Simulation summary

alpha-Ge, complex formed by a substitutional Sb impurity and a substitutional Si impurity (Sb_Ge–Si_Ge), experimental lattice constants, q = +1, C_3v point group by DFT-r2SCAN => mean distance from Si to 3 Ge neighbours (for the defect's Si, 64-site cell, one k-point) 2.399 Å, net spin moment 0 μB